DFT results

According to LDA (VWN), potassium niobate (KNbO₃) [Amm2] has a calculated smallest direct gap of 2.767 eV. At the DD-RSH-CAM level, KLiSO₄ [I4̄] (on the lattice of LiAgSO4) shows a calculated smallest direct gap of 11.25 eV. At the evGW0@PBEsol level, Cd₂AgCuBa₂S₅ [Cm] shows a calculated smallest direct gap of 1.790 eV. At the revPBE0 level, cubic spinel zinc gallate shows a calculated smallest direct gap of 5.313 eV. In the lab, unstrained InS (β, orthorhombic) shows a smallest direct gap of 2.58 eV. At the HSE06+D3(BJ) level, InS [R3m] (on the lattice of InSe) shows a calculated smallest direct gap of 1.295 eV. According to evGW@r²SCAN, SiBr3 [R-3] (at 2 GPa) has a calculated smallest direct gap of 7.246 eV. Experiment gives unstrained BaTiO3 (tetragonal, P4mm) a smallest direct gap of 3.13 eV (single crystal, 298 K, from k^2 extrapolation, optical absorption edge). According to hybrid DFT (HSE06), rhombohedral barium titanate (+1.5% uniaxial strain along [11-20]) has a calculated smallest direct gap of 4.121 eV. Measurements on In0.5Ga0.5P (alloy, F-43m) at ambient pressure find a band gap of 1.9 eV (298 K, direct, random alloy (disordered Ga/In)). At the PBEsol+D3(BJ) level, ordered In₀.₅Ga₀.₅P [P3m1] (at 1.5 GPa) shows a calculated smallest direct gap of 0.794 eV. According to DFT (LDA), sulfuric acid (H₂SO₄) [C2/c] (at 1.5 GPa) has a calculated smallest direct gap of 6.866 eV. According to LAK, ZrTlLiF₆ [P312] has a calculated smallest direct gap of 5.903 eV. According to DFT (PBEsol), SrLi2SiTe4 [I-42m] (+2.4% biaxial strain in the (001) plane) has a calculated smallest direct gap of 0.510 eV. According to HISS, ordered Mo₀.₂₅W₀.₇₅Te₂ [P6̄m2] has a calculated smallest direct gap of 1.481 eV.